Calculated properties

Task: estimate the r2SCAN+rVV10 result for C16H10F8I2O3S [P-1].
Answer: ⟨q_Bader⟩(C) 0.35 e, ⟨q_Bader⟩(H) 0.18 e, ⟨q_Bader⟩(O) -1.24 e, ⟨q_Bader⟩(S) 1.18 e, ⟨q_Bader⟩(I) 0.27 e and ⟨q_Bader⟩(F) -0.68 e

Q: What does r2SCAN meta-GGA give for PrPtF7 [P21/c]?
A: The ⟨q_Bader⟩(Pr) is 2.48 e, the ⟨q_Bader⟩(Pt) is 2.10 e and the ⟨q_Bader⟩(F) is -0.65 e.

Task: estimate the r2SCAN+rVV10 result for Cs2ReCl6 [Fm-3m].
Answer: ⟨q_Bader⟩(Cs) 0.88 e, ⟨q_Bader⟩(Re) 1.82 e and ⟨q_Bader⟩(Cl) -0.60 e

Q: What does r2SCAN+rVV10 give for K3CuTe2 [R-3c]?
A: The ⟨q_Bader⟩(K) is 0.79 e, the ⟨q_Bader⟩(Cu) is -0.05 e and the ⟨q_Bader⟩(Te) is -1.16 e.

Task: estimate the r2SCAN meta-GGA result for Zr3Pd2PtAl3 [P-62m].
Answer: ⟨q_Bader⟩(Zr) 1.64 e, ⟨q_Bader⟩(Pd) -2.49 e, ⟨q_Bader⟩(Pt) -3.67 e and ⟨q_Bader⟩(Al) 1.25 e

Q: What does r2SCAN meta-GGA give for Ti2V5Mo4 [C2/m]?
A: The ⟨q_Bader⟩(Ti) is 1.04 e, the ⟨q_Bader⟩(V) is 0.38 e and the ⟨q_Bader⟩(Mo) is -0.99 e.

Task: estimate the r2SCAN+rVV10 result for Pb2ScAlSe5 [Cmc21].
Answer: ⟨q_Bader⟩(Pb) 1.00 e, ⟨q_Bader⟩(Sc) 1.80 e, ⟨q_Bader⟩(Al) 2.22 e and ⟨q_Bader⟩(Se) -1.21 e

Task: estimate the r2SCAN meta-GGA result for Mg3Si2As4 [C2/c].
Answer: ⟨q_Bader⟩(Mg) 1.64 e, ⟨q_Bader⟩(Si) 1.03 e and ⟨q_Bader⟩(As) -1.75 e

Task: estimate the r2SCAN+rVV10 result for CeBiNSe2 [P4/nmm].
Answer: ⟨q_Bader⟩(Ce) 2.04 e, ⟨q_Bader⟩(Bi) 1.10 e, ⟨q_Bader⟩(N) -1.40 e and ⟨q_Bader⟩(Se) -0.87 e

Task: estimate the r2SCAN+rVV10 result for Rb2LiGaCl6 [P-3m1].
Answer: ⟨q_Bader⟩(Rb) 0.88 e, ⟨q_Bader⟩(Li) 0.90 e, ⟨q_Bader⟩(Ga) 1.68 e and ⟨q_Bader⟩(Cl) -0.73 e

Task: estimate the r2SCAN meta-GGA result for AgGa [P-6m2].
Answer: ⟨q_Bader⟩(Ag) -0.13 e and ⟨q_Bader⟩(Ga) 0.13 e

Q: What does r2SCAN meta-GGA give for Zn3As2 [P42/nmc]?
A: The ⟨q_Bader⟩(Zn) is 0.61 e and the ⟨q_Bader⟩(As) is -0.92 e.

Task: estimate the r2SCAN meta-GGA result for Nb2Rh9Zn [P4/mmm].
Answer: ⟨q_Bader⟩(Nb) 1.52 e, ⟨q_Bader⟩(Rh) -0.39 e and ⟨q_Bader⟩(Zn) 0.49 e

Q: What does r2SCAN meta-GGA give for CrFe2Ir [I-4m2]?
A: The ⟨q_Bader⟩(Cr) is 0.78 e, the ⟨q_Bader⟩(Fe) is 0.30 e and the ⟨q_Bader⟩(Ir) is -1.38 e.

Task: estimate the r2SCAN meta-GGA result for ScMgPd4In2 [R-3m].
Answer: ⟨q_Bader⟩(Sc) 1.64 e, ⟨q_Bader⟩(Mg) 1.61 e, ⟨q_Bader⟩(Pd) -1.00 e and ⟨q_Bader⟩(In) 0.37 e

Q: What does r2SCAN meta-GGA give for BaCu4S4 [I4/m]?
A: The ⟨q_Bader⟩(Ba) is 1.46 e, the ⟨q_Bader⟩(Cu) is 0.58 e and the ⟨q_Bader⟩(S) is -0.95 e.

Task: estimate the r2SCAN meta-GGA result for MgPd12Bi3 [P4/mmm].
Answer: ⟨q_Bader⟩(Mg) 1.60 e, ⟨q_Bader⟩(Pd) -0.31 e and ⟨q_Bader⟩(Bi) 0.70 e

Q: What does r2SCAN+U+rVV10 give for CsCo2SbBr8 [R-3]?
A: The ⟨q_Bader⟩(Cs) is 0.87 e, the ⟨q_Bader⟩(Co) is 1.08 e, the ⟨q_Bader⟩(Sb) is 1.45 e and the ⟨q_Bader⟩(Br) is -0.56 e.

Task: estimate the r2SCAN meta-GGA result for Y2Ir4GaSi3 [P-4m2].
Answer: ⟨q_Bader⟩(Y) 1.83 e, ⟨q_Bader⟩(Ir) -1.84 e, ⟨q_Bader⟩(Ga) 0.51 e and ⟨q_Bader⟩(Si) 1.06 e

Task: estimate the r2SCAN meta-GGA result for Ni13Zn3 [Amm2].
Answer: ⟨q_Bader⟩(Ni) -0.07 e and ⟨q_Bader⟩(Zn) 0.28 e

Q: What does r2SCAN+rVV10 give for Cs3Bi2Cl9 [P-3m1]?
A: The ⟨q_Bader⟩(Cs) is 0.89 e, the ⟨q_Bader⟩(Bi) is 1.71 e and the ⟨q_Bader⟩(Cl) is -0.68 e.

Q: What does r2SCAN meta-GGA give for LaAlGe [I41md]?
A: The ⟨q_Bader⟩(La) is 1.35 e, the ⟨q_Bader⟩(Al) is 0.90 e and the ⟨q_Bader⟩(Ge) is -2.24 e.

Q: What does r2SCAN meta-GGA give for Ca2FeNi3As4 [P-4m2]?
A: The ⟨q_Bader⟩(Ca) is 1.41 e, the ⟨q_Bader⟩(Fe) is 0.48 e, the ⟨q_Bader⟩(Ni) is -0.16 e and the ⟨q_Bader⟩(As) is -0.71 e.

Task: estimate the r2SCAN+rVV10 result for C2H3N5O2 [P21/c].
Answer: ⟨q_Bader⟩(C) 0.89 e, ⟨q_Bader⟩(H) 0.11 e, ⟨q_Bader⟩(O) -0.47 e and ⟨q_Bader⟩(N) -0.23 e